Calculated properties

| Compound | Symmetry | System | Method | Result |
|---|---|---|---|---|
| double perovskite Ba2CdReO6 | - | - | HSE | ε_inf 4.80; RI 2.19; birefringence magnitude 0.000; normal-incidence reflectance below the band gap 0.139; clamped-ion polarisability 19.3 Å³ per formula unit |
| MoF4 (molybdenum(IV) fluoride) | P1 | - | r²SCAN+U+rVV10 | phonon cutoff frequency 719 cm^-1; maximum longitudinal phonon frequency at the Gamma point 715 cm^-1; average phonon wavenumber 325 cm^-1; Debye temperature θD from the average phonon frequency 623 K; maximum phonon gap 45 cm^-1; zero-point energy correction 60.4 meV/atom |
| MgZn2BeO4 | I-42m | hole transport | r²SCAN + spin-orbit coupling | Seebeck coefficient (1e+18 cm⁻³ doping, 300 K) 655 uV/K; Seebeck coefficient (1e+19 cm⁻³ doping, 300 K) 457 uV/K; Seebeck coefficient (1e+20 cm⁻³ doping, 300 K) 264 uV/K; Seebeck coefficient (1e+21 cm⁻³ doping, 300 K) 108 uV/K |
| LaMg2NbN4 | Pmn2_1 | at 600 K | r²SCAN | median MFP of heat-carrying phonons 45 nm; median group velocity of heat-carrying phonons 3.0 km/s; median lifetime of heat-carrying phonons 13 ps |
| Mg2AuGaSe4 | I-42m | electrons | HSE06 + spin-orbit coupling | Seebeck coefficient (1e+18 cm⁻³ doping, 300 K) -257 uV/K; Seebeck coefficient (1e+19 cm⁻³ doping, 300 K) -96 uV/K; Seebeck coefficient (1e+20 cm⁻³ doping, 300 K) -25 uV/K |
| SiS (silicon(II) sulfide) | Cmc2_1 | - | HSE06 + spin-orbit coupling | intrinsic carrier density at 600 K 1.4e+16 per cm³; intrinsic carrier density at 900 K 3.8e+17 per cm³ |
| HfVSi | P4/nmm | - | PBEsol + spin-orbit coupling | maximum phonon energy 49 meV |
| FeTi2O5 (ferrous dititanate) | Cmcm | at 600 K | r²SCAN+U | lattice thermal conductivity along the a axis within a single 100 nm grain 3.6 W/(m·K); κL ∥ b (within one 100 nm grain) 3.0 W/(m·K); c-axis lattice thermal conductivity of a single 100 nm grain 3.0 W/(m·K) |
| Ba5Sc6O14 | Cmc2_1 | - | r²SCAN | refractive index na (E ∥ a) 1.860; n (E ∥ b) 1.852; refractive index nc (E ∥ c) 1.846 |
| Hf2Al3C4 | P63/mmc | - | r²SCAN | nearest-neighbour bond length d(Al–C) 1.92 Å; nearest-neighbour bond length d(Hf–C) 2.30 Å |
| ordered Ba0.5Sr0.5Nb2O6 | P4/mmm | electrons in the conduction band | r²SCAN + spin-orbit coupling | (PF/τ)_max (300 K) 24 ×10¹⁰ W/(m K² s); (PF/τ)_max (600 K) 64 ×10¹⁰ W/(m K² s); (PF/τ)_max (900 K) 100 ×10¹⁰ W/(m K² s) |
| TiCuSi | Pnma | - | r²SCAN | mean CLTE (100 K) 4.8 ppm/°C; mean CLTE (200 K) 8.5 ppm/°C; mean CLTE (300 K) 9.9 ppm/°C; mean CLTE (400 K) 10.4 ppm/°C; mean CLTE (500 K) 10.8 ppm/°C; mean CLTE (700 K) 11.1 ppm/°C |